F interstitial defect in a low-density amorphous InGaZnO$_4$ network (5.24 g cm⁻³), site occupied as fluoride at defect charge -1, F lying 2.13 and 2.17 Å from two Zn cations and 2.28 Å from one In, electron chemical potential at the CBM, ½F$_2$ reference state by HISS (remark: a learned potential made the glass; not checked against measurements; one site in one model) -> formation energy in charge state -1 -3.73 eV
interstitial F in amorphous In-Ga-Zn oxide (In:Ga:Zn = 1:2:1), at a site where it rests at charge -1 as a fluoride ion, with F bonded to Zn at 1.98 Å, Ga at 1.99 Å, Zn at 2.10 Å, Fermi level at the conduction band minimum, against ½F2 by HSE06 (relaxed in HSE06) (remark: a learned potential made the glass; not checked against measurements; one site in one model) -> formation energy in charge state -1 -3.23 eV
CCCHCCHCC/Ru(10$\bar{1}$5) adsorption system by optB88-vdW//rev-vdW-DF2 (remark: the same calculation in rev-vdW-DF2 missed its lab check) -> ΔE$_{form}$ (ref. CH$_4$(g) and H$_2$(g)) 7.49 eV
substitutional nitrogen impurity (N_O) in amorphous In-Ga-Zn-O of composition In:Ga:Zn = 1:3:2, averaged over sites, Fermi level at E$_C$, chemical potentials from ½N$_2$ and ½O$_2$ by HSE (remark: a learned potential made the glass; not checked against measurements, and a related check on crystals missed; a single hole may be bound too weakly) -> formation energy in charge state 0 4.73 eV
cyclo[SiSiSi]* on Mo(321) by optB88-vdW//rev-vdW-DF2 (remark: the same calculation in rev-vdW-DF2 missed its lab check; an adsorbate's atoms are at most weakly bonded to each other) -> ΔE$_{form}$ (ref. SiH$_4$(g) and H$_2$(g)) -3.14 eV
atomic Cu adsorbed on Al-terminated θ-CuAl2(001) precovered with 21.9 Cu per nm², slab area 1.46 × 10⁻¹⁴ cm² per cell by r2SCAN+rVV10//rev-vdW-DF2 (remark: the same calculation in rev-vdW-DF2 missed its lab check on clean surfaces; the surface itself rearranges; the layer rearranges into a lower form than its reference; the layer has a lower arrangement that the search missed; the layer is metastable) -> formation energy relative to Cu(s) 0.70 eV, change in adsorbate binding energy from the clean surface (positive = weakened, negative = strengthened) 0.30 eV
SiHOC(CF$_3$)(CHC(CF$_3$)(O)) surface species on Rh(211) by rev-vdW-DF2 (remark: this method missed its lab check; some starts fell apart, so it may be short-lived) -> E$_f$ vs. H$_2$O(g), CH$_4$(g), SiH$_4$(g), HF(g) and H$_2$(g) 5.80 eV
Ga vacancy near the interface of Al2O3 on GaN(0001), 6.1 Å into the GaN from interface 1, the Ga face, (0001), of GaN against Al2O3, at a site bonded to 4 N, Fermi level at the VBM of GaN, against α-Ga by r²SCAN (remark: one site in one model; the defect moves or rebonds away from this site; not converged with the cell's size; not checked against measurements) -> defect formation energy in charge state +4 7.00 eV, defect formation energy in charge state +3 6.66 eV, defect formation energy in charge state +2 7.10 eV
HCO adsorbed on Ir(111) precovered with 5.8 CH per nm², 1.03 nm² cell by RPBE//rev-vdW-DF2 (remark: the same calculation in rev-vdW-DF2 missed its lab check on clean surfaces) -> reaction energy to form it from the gases CH$_4$, H$_2$O and H$_2$ 2.22 eV, change in adsorbate binding energy from the clean surface (positive = weakened, negative = strengthened) 0.44 eV
substitutional nitrogen impurity (N_O) in amorphous In-Ga-Zn-O of composition In:Ga:Zn = 2:1:1, O site with d(O–Ga) = 1.87 Å and d(O–In) = 2.05, 2.14 Å in the defect-free cell, ε$_F$ at CBM, μ = ½E(N$_2$) and ½E(O$_2$) by HISS (remark: a learned potential made the glass; not checked against measurements, and a related check on crystals missed; one site in one model) -> formation energy in charge state +1 6.59 eV, formation energy in charge state -1 4.08 eV
substitutional nitrogen impurity (N_O) in amorphous In-Ga-Zn-O of composition In:Ga:Zn = 5:1:3, site bonds in the undoped host: Ga–O 1.79 Å, Zn–O 1.88 Å, In–O 2.10 Å, E$_F$ = E$_{VBM}$ + E$_g$, atomic references ½N$_2$ and ½O$_2$ by DD-PBE0 (remark: a learned potential made the glass; not checked against measurements, and a related check on crystals missed; one site in one model) -> formation energy in charge state +1 5.08 eV, formation energy in charge state -1 4.57 eV
interstitial Cl in amorphous In-Ga-O with an In/Ga atomic ratio of 1/1, at a site where it rests at charge -1 as a chloride ion, with Cl bonded to Ga at 2.40 Å, Ga at 2.57 Å, In at 2.60 Å, Fermi level at the conduction band minimum, against ½Cl2 by r²SCAN (remark: a learned potential made the glass; not checked against measurements; one site in one model) -> formation energy in charge state -1 -0.60 eV
interstitial O in amorphous In-Zn-O with an In/Zn atomic ratio of 1/1, at a site where it rests at charge 0 as a peroxide ion, with O bonded to Zn at 1.98 Å, Zn at 2.10 Å, In at 2.62 Å, and O bonded to Zn at 2.03 Å, In at 2.11 Å, Fermi level at the conduction band minimum, against ½O2 by r²SCAN (remark: a learned potential made the glass; not checked against measurements, and a related check on crystals missed; a single hole may be bound too weakly; one site in one model) -> formation energy in charge state -1 0.50 eV
TaH3(cyclo[CCHCHCHCH])Cp adsorbed on Si-terminated TaSi2(10-12) by optB88-vdW//rev-vdW-DF2 (remark: the same calculation in rev-vdW-DF2 missed its lab check) -> formation energy E$_f$ with respect to solid tantalum and gaseous CH$_4$ and H$_2$ 9.21 eV
O at an interstitial site in amorphous In-Ga-Zn oxide (In:Ga:Zn = 1:4:1 at. ratio), at a site where it rests at charge 0 as a peroxide ion, with O bonded to Ga at 2.06 Å, In at 2.26 Å, Zn at 2.29 Å, and O bonded to Ga at 1.97 Å, In at 2.17 Å, Fermi level at the conduction band minimum, against ½O2 by HSE (remark: a learned potential made the glass; not checked against measurements, and a related check on crystals missed; a single hole may be bound too weakly; one site in one model) -> formation energy in charge state -1 0.71 eV
AlCpCl adsorbed on Al/Ir-terminated IrAl(110) by RPBE//rev-vdW-DF2 (remark: the same calculation in rev-vdW-DF2 missed its lab check) -> reaction energy to form it from solid aluminum and gaseous CH$_4$, HCl and H$_2$ 3.67 eV
interstitial F in amorphous In-Ga oxide (In:Ga = 1:5), at a site where it rests at charge -1 as a fluoride ion, with F bonded to Ga at 1.98 Å, In at 2.23 Å, Fermi level at the conduction band minimum, against ½F2 by DD-PBE0 (remark: a learned potential made the glass; not checked against measurements; one site in one model) -> formation energy in charge state -1 -3.58 eV
SiOC(CH$_3$)(CHC(CH$_3$)(O)) surface species on Cu(111) by optB88-vdW//rev-vdW-DF2 (remark: the same calculation in rev-vdW-DF2 missed its lab check; some starts fell apart, so it may be short-lived) -> formation energy relative to CH$_4$(g), H$_2$O(g), SiH$_4$(g) and H$_2$(g) 4.60 eV
near-interface V_O, amorphous SiO$_2$ on 1L MoS$_2$, 1.8 Å inside amorphous SiO$_2$ from interface 1, site coordinated by 2 Si, Fermi level at the valence band maximum of single-layer MoS$_2$, relative to O$_2$ molecules by r2SCAN+rVV10 (remark: one site in one model; not converged with the cell's size; not checked against measurements) -> defect formation energy in charge state +1 6.37 eV
cyclic fragment cyclo[C(CH$_2$CH$_3$)CH$_2$CH$_2$CHCH] on Ni-terminated δ-Ni$_2$Si(100), indexed with b < a < c by r2SCAN+rVV10//rev-vdW-DF2 (remark: the same calculation in rev-vdW-DF2 missed its lab check) -> ΔE$_{form}$ (ref. CH$_4$(g) and H$_2$(g)) 5.48 eV
CH$_3$N(C)CHCH on the Al/Co-terminated (110) surface of CoAl by RPBE//rev-vdW-DF2 (remark: the same calculation in rev-vdW-DF2 missed its lab check; the program warned about an electronic state) -> reaction energy to form it from the gases CH$_4$, NH$_3$ and H$_2$ 5.33 eV
F dopant at the O site of amorphous In-Ga-O with cation ratio In:Ga = 3:1, O site whose first shell was In at 2.15, 2.16, 2.17 and 2.21 Å, electron chemical potential at the CBM, atomic chemical potentials set by ½F$_2$ and ½O$_2$ by r²SCAN (remark: a learned potential made the glass; not checked against measurements; one site in one model) -> formation energy in charge state +1 -0.80 eV
cyclo[CCCCHCH] adsorbed on Sc/Si-terminated ScSi(010) (axes c < a < b) by rev-vdW-DF2 (remark: this method missed its lab check) -> ΔE$_{form}$ (ref. CH$_4$(g) and H$_2$(g)) 5.95 eV
peroxo defect of charge +2 arising from hole self-trapping in noncrystalline Ga-Zn oxide (Ga:Zn molar ratio 5:1), on atoms within a few Å of an O site at the top of the valence band, originally bonded to Ga at 1.90 Å, Ga at 1.90 Å, Zn at 2.07 Å, Ga at 2.29 Å, Fermi level at the conduction band minimum, against the perfect film by r²SCAN (remark: a learned potential made the glass; not checked against measurements, and a related check on crystals missed; one site in one model) -> formation energy in charge state +2 4.48 eV